DFT results

orthorhombic AlIn2N3 (space group Cmc21)
functional: a calculation of effective masses (r²SCAN on HSE06's structure, without spin-orbit coupling)
magnitude of the exchange splitting of the conduction band edge: 0.00 eV
interband spacing to the next-higher band at the electron band edge: 2.75 eV
closest approach in energy of the top valence band to the next lower band around the VBM: 0.00 eV
hole effective mass in the lightest direction: 1.61 m_0
highest hole effective mass in any crystal direction: 2.28 m_0
magnitude of the exchange splitting of the valence band edge: 0.00 eV

tetragonal germanium disulfide (space group I-42d)
functional: a calculation of effective masses (r²SCAN on HSE06's structure, without spin-orbit coupling)
magnitude of the exchange splitting of the conduction band edge: 0.00 eV
interband spacing to the next-higher band at the electron band edge: 0.13 eV
closest approach in energy of the top valence band to the next lower band around the VBM: 0.26 eV
hole effective mass in the lightest direction: 1.44 m_0
highest hole effective mass in any crystal direction: 1.62 m_0
magnitude of the exchange splitting of the valence band edge: 0.00 eV

Ga2AlN3 (space group Cmc21)
functional: a calculation of effective masses (r²SCAN on HSE06's structure, without spin-orbit coupling)
magnitude of the exchange splitting of the conduction band edge: 0.00 eV
interband spacing to the next-higher band at the electron band edge: 2.36 eV
closest approach in energy of the top valence band to the next lower band around the VBM: 0.00 eV
hole effective mass in the lightest direction: 1.16 m_0
highest hole effective mass in any crystal direction: 2.04 m_0
magnitude of the exchange splitting of the valence band edge: 0.00 eV

3C-silicon carbide (space group F-43m)
functional: a calculation of effective masses (r²SCAN on HSE06's structure, without spin-orbit coupling)
magnitude of the exchange splitting of the conduction band edge: 0.00 eV
interband spacing to the next-higher band at the electron band edge: 3.13 eV
closest approach in energy of the top valence band to the next lower band around the VBM: 0.00 eV
hole effective mass in the lightest direction: 0.66 m_0
highest hole effective mass in any crystal direction: 0.66 m_0
magnitude of the exchange splitting of the valence band edge: 0.00 eV
observed: hole mass = 0.45 m_e (3C)